First-principles data

* KAg₃F₄ [Pm-3m]: DFT (r2SCAN) enthalpy of formation -1.57 eV/atom
* Cs6FeMo2O10 [P-1]: r2SCAN+U enthalpy of formation -1.99 eV/atom
* Pb₅S₂Br₆ [C2/m]: HSE06+D3 enthalpy of formation -0.85 eV/atom
* KAgNi₂F₆ [Fm-3m]: DFT-PBE enthalpy of formation -1.79 eV/atom
* CoFeO(PO₄) [C2/c]: DFT (r2SCAN) enthalpy of formation -1.91 eV/atom
* Cs₃Ac₂Cl₉ [R3m]: DFT-PBE enthalpy of formation -2.27 eV/atom
* HfZrRe₂Tc₂ [R3m]: DFT (r2SCAN) enthalpy of formation -0.37 eV/atom
* CrVO4-type VPO4 [Cmcm]: r2SCAN+U+rVV10 enthalpy of formation -2.56 eV/atom
* GdV(BO₃)₂ [R-3]: DFT (r2SCAN) enthalpy of formation -2.95 eV/atom
* RbBaCrF5 [I4/mmm]: r2SCAN+U+rVV10 enthalpy of formation -3.31 eV/atom
* yttrium diselenide [P2₁/c]: DFT (r2SCAN) enthalpy of formation -1.81 eV/atom
* CsH4F5 [Fdd2]: DFT (r2SCAN) enthalpy of formation -1.98 eV/atom
* LiMnF₄ [P2/c]: r2SCAN+rVV10 enthalpy of formation -3.00 eV/atom
* K₂CoAs₂ [Cmcm]: r2SCAN+rVV10 enthalpy of formation -0.30 eV/atom
* iron(II) phosphite [P2₁]: r2SCAN+U enthalpy of formation -1.70 eV/atom
* NaZnN [P4/nmm]: DFT (r2SCAN) enthalpy of formation -0.04 eV/atom
* Gd₂Th₅O₁₃ [P1]: DFT (r2SCAN) enthalpy of formation -4.03 eV/atom
* Ba₄Co₆O₁₃ [I-43m]: r2SCAN+U enthalpy of formation -1.80 eV/atom
* RbCuCl3 [I4/mcm]: r2SCAN+rVV10 enthalpy of formation -1.45 eV/atom
* Cs₂NaI₇ [I4/mmm]: r2SCAN+rVV10 enthalpy of formation -0.88 eV/atom
* Ba₂Mn₂Bi₂O [P6₃/mmc]: DFT (r2SCAN) enthalpy of formation -1.26 eV/atom
* Na₂CdS₂ [P2₁/c]: DFT (r2SCAN) enthalpy of formation -1.09 eV/atom
* ThNiP [P63/mmc]: DFT (r2SCAN) enthalpy of formation -1.30 eV/atom
* LiCaC₂N [Cm]: r2SCAN+rVV10 enthalpy of formation -0.54 eV/atom